With r2SCAN, we obtain for a dilute Si impurity in Mg2NiRh5B2 (P4/mbm) (remark: it replaces Ni; with a chemical potential of -0.33 eV for the replaced atom) a dissolution energy from the elemental solute of -3.39 eV.

With r2SCAN, we obtain for dilute Sc at the Ir position (ScIr) in rutile-type IrO2 (remark: with a chemical potential of -0.65 eV for the replaced atom) a dissolution energy from the elemental solute of -7.35 eV.

With r2SCAN, we obtain for a dilute Nb solute in Y3Ag2Al7 (R-3m) (remark: it replaces Y; with a chemical potential of -1.92 eV for the replaced atom) a dissolution energy from the elemental solute of -0.71 eV.

Calculations on dilute Ti at the Co position (TiCo) in Co2B (I4/mcm) with r2SCAN (remark: with a chemical potential of 0.0 eV for the replaced atom) yield a dissolution energy from the elemental solute of -0.71 eV.

With r2SCAN, we obtain for a dilute Co impurity in Mn5Si3-type Zr5Si3 (P63/mcm) (remark: it replaces Si; with a chemical potential of -1.84 eV for the replaced atom) a dissolution energy from the elemental solute of 0.81 eV.

With r2SCAN, we obtain for a dilute Nb solute in Co2FeAl (Fm-3m) (remark: it replaces Fe; with a chemical potential of -0.5 eV for the replaced atom) a dissolution energy from the elemental solute of -0.24 eV.

Calculations on a dilute Sn impurity in CsCl-type ScAl with r2SCAN (remark: it replaces Al; with a chemical potential of -0.76 eV for the replaced atom) yield a dissolution energy from the elemental solute of -0.58 eV.

With r2SCAN, we obtain for a dilute Si solute in ZrSnTe (P4/nmm) (remark: it replaces Sn; with a chemical potential of -0.2 eV for the replaced atom) a dissolution energy from the elemental solute of -0.25 eV.

With r2SCAN, we obtain for a dilute Si impurity in Ti4CN3 (Pm-3m) (remark: it replaces Ti; with a chemical potential of -2.13 eV for the replaced atom) a dissolution energy from the elemental solute of 1.75 eV.

Calculations on dilute B at the Ge position (BGe) in SrRh2Ge2 (I4/mmm) with r2SCAN (remark: with a chemical potential of -1.63 eV for the replaced atom) yield a dissolution energy from the elemental solute of -0.71 eV.

With r2SCAN, we obtain for a dilute Mo solute in fluorite-type PtSn2 (Fm-3m) (remark: it replaces Pt; with a chemical potential of -1.31 eV for the replaced atom) a dissolution energy from the elemental solute of 0.87 eV.

Calculations on a dilute As impurity in Zr3CuO (Cmcm) with r2SCAN (remark: it replaces Cu; with a chemical potential of -0.34 eV for the replaced atom) yield a dissolution energy from the elemental solute of -2.72 eV.

With r2SCAN, we obtain for a dilute Mn impurity in WRu3 (P-6m2) (remark: it replaces W; with a chemical potential of 0.0 eV for the replaced atom) a dissolution energy from the elemental solute of -0.27 eV.

With r2SCAN, we obtain for a dilute Ga impurity in Nb3Si2 (P4/mbm) (remark: it replaces Si; with a chemical potential of -0.3 eV for the replaced atom) a dissolution energy from the elemental solute of 0.14 eV.

With r2SCAN, we obtain for a dilute Al solute in delta-WN (P-6m2) (remark: it replaces W; with a chemical potential of 0.0 eV for the replaced atom) a dissolution energy from the elemental solute of -1.99 eV.

With r2SCAN, we obtain for a dilute Cu impurity in ScV2Al20 (Fd-3m) (remark: it replaces Al; with a chemical potential of 0.0 eV for the replaced atom) a dissolution energy from the elemental solute of -0.45 eV.

With r2SCAN, we obtain for a dilute Mn impurity in Hf2TiN2 (C2/m) (remark: it replaces Ti; with a chemical potential of -0.54 eV for the replaced atom) a dissolution energy from the elemental solute of 0.85 eV.

With r2SCAN, we obtain for a dilute Mn impurity in BaIn4 (I4/mmm) (remark: it replaces In; with a chemical potential of -0.3 eV for the replaced atom) a dissolution energy from the elemental solute of 0.36 eV.

With r2SCAN, we obtain for a dilute P impurity in ZrCuGe2 (P4/nmm) (remark: it replaces Ge; with a chemical potential of -0.12 eV for the replaced atom) a dissolution energy from the elemental solute of -1.18 eV.

Calculations on a dilute Al impurity in TiVMn2 (P4/mmm) with r2SCAN (remark: it replaces V; with a chemical potential of -0.41 eV for the replaced atom) yield a dissolution energy from the elemental solute of -0.84 eV.

Calculations on a dilute Ga solute in Fe2Si (P-3m1) with r2SCAN (remark: it replaces Fe; with a chemical potential of -0.16 eV for the replaced atom) yield a dissolution energy from the elemental solute of 0.54 eV.

Calculations on a dilute Ag impurity in V12Al3C8 (P63/mcm) with r2SCAN (remark: it replaces Al; with a chemical potential of -0.76 eV for the replaced atom) yield a dissolution energy from the elemental solute of 0.65 eV.

Calculations on dilute O at the B position (OB) in beta-WB with r2SCAN (remark: with a chemical potential of -0.66 eV for the replaced atom) yield a dissolution energy from the elemental solute of 0.22 eV.

Calculations on a dilute Si solute in antiperovskite Mn4N (Pm-3m) with r2SCAN (remark: it replaces Mn; with a chemical potential of -0.04 eV for the replaced atom) yield a dissolution energy from the elemental solute of 0.10 eV.

With r2SCAN, we obtain for a dilute W impurity in orthorhombic NiGe (Pnma) (remark: it replaces Ni; with a chemical potential of -0.53 eV for the replaced atom) a dissolution energy from the elemental solute of 1.50 eV.

With r2SCAN, we obtain for a dilute La impurity in YNi2Ge2 (I4/mmm) (remark: it replaces Y; with a chemical potential of -2.53 eV for the replaced atom) a dissolution energy from the elemental solute of -2.33 eV.

With r2SCAN, we obtain for a dilute Si solute in Zr2InN (P63/mmc) (remark: it replaces In; with a chemical potential of -0.57 eV for the replaced atom) a dissolution energy from the elemental solute of -0.14 eV.

Calculations on a dilute Sc impurity in hcp Hf (P63/mmc) with r2SCAN (remark: it replaces Hf) yield a dissolution energy from the elemental solute of -0.05 eV, an enthalpy of dissolution per solute atom at saturation of 0.01 eV and a ΔV on adding the solute of 0.8 Å³ per solute atom.

Calculations on a dilute Mo impurity in Ca2W2N5 (C2/m) with r2SCAN (remark: it replaces W; with a chemical potential of -0.99 eV for the replaced atom) yield a dissolution energy from the elemental solute of -0.87 eV.

Calculations on a dilute In impurity in MnCu3 (Pm-3m) with r2SCAN (remark: it replaces Mn; with a chemical potential of -0.18 eV for the replaced atom) yield a dissolution energy from the elemental solute of -0.15 eV.

Calculations on a dilute Sn solute in Cr (Im-3m) with r2SCAN (remark: it replaces Cr) yield a dissolution energy from the elemental solute of 0.96 eV, an enthalpy of dissolution per solute atom at saturation of 0.96 eV and a ΔV on adding the solute of 8.0 Å³ per solute atom.

With r2SCAN, we obtain for a dilute Mo impurity in Rh (remark: it replaces Rh) a dissolution energy from the elemental solute of -1.01 eV, an enthalpy of dissolution per solute atom at saturation of 0.23 eV, a ΔV on adding the solute of 1.5 Å³ per solute atom and an E_bind of the solute with its most strongly bound neighboring vacancy of -0.11 eV.